Heusler Ni2TaGa by r2SCAN meta-GGA -> interband part of Im ε(ω) at a photon energy of 0.5 eV 23, interband part of Im ε(ω) at a photon energy of 0.75 eV 29, interband part of Im ε(ω) at a photon energy of 1 eV 27, interband part of Im ε(ω) at a photon energy of 1.25 eV 21, interband part of Im ε(ω) at a photon energy of 1.5 eV 15, interband part of Im ε(ω) at a photon energy of 2 eV 12
CaY2Ag2Al7 (space group R-3m) by r2SCAN meta-GGA -> interband part of Im ε(ω) at a photon energy of 0.5 eV 41, interband part of Im ε(ω) at a photon energy of 0.75 eV 31, interband part of Im ε(ω) at a photon energy of 1 eV 26, interband part of Im ε(ω) at a photon energy of 1.25 eV 26, interband part of Im ε(ω) at a photon energy of 1.5 eV 27, interband part of Im ε(ω) at a photon energy of 2 eV 27
PtCd4 (space group Im-3m) by r2SCAN meta-GGA -> interband part of Im ε(ω) at a photon energy of 3 eV 8.8, interband part of Im ε(ω) at a photon energy of 5 eV 4.5
Mg2ZrIn3 (space group Cmmm) by r2SCAN meta-GGA -> interband part of Im ε(ω) at a photon energy of 3 eV 21, interband part of Im ε(ω) at a photon energy of 5 eV 6.0
SnAs2 (space group Pa-3) by r2SCAN+rVV10 -> interband part of Im ε(ω) at a photon energy of 3 eV 20, interband part of Im ε(ω) at a photon energy of 5 eV 12
ZrRhPdAl (space group F-43m) by r2SCAN meta-GGA -> interband part of Im ε(ω) at a photon energy of 3 eV 16, interband part of Im ε(ω) at a photon energy of 5 eV 13
NbFeIrPt (space group I-4m2) by r2SCAN meta-GGA -> interband part of Im ε(ω) at a photon energy of 3 eV 26, interband part of Im ε(ω) at a photon energy of 5 eV 9.6
Mn2FePd5 (space group I4/mmm) by r2SCAN meta-GGA -> interband part of Im ε(ω) at a photon energy of 3 eV 17, interband part of Im ε(ω) at a photon energy of 5 eV 5.7